Calculated properties

According to DFT-PBEsol, neutral interstitial tantalum ($\mathrm{Ta_{i}}$) in TlTaF$_6$ (R$\bar{3}$m) (simulation box of 24 atoms) has a net spin magnetization integrated over the cell of 1 Bohr magnetons and a maximum spin magnetic moment on a single atom of 0.309 Bohr magnetons.
At the BEEF-vdW level, a bismuth substitutional on vanadium ($\mathrm{Bi_{V}}$) (site 2 of 2) in Mo$_2$V$_2$S$_3$Se$_5$ (Pm) (1 of 4 replaced) (remark: doubtful) shows a net spin magnetization integrated over the cell of 0.977 Bohr magnetons.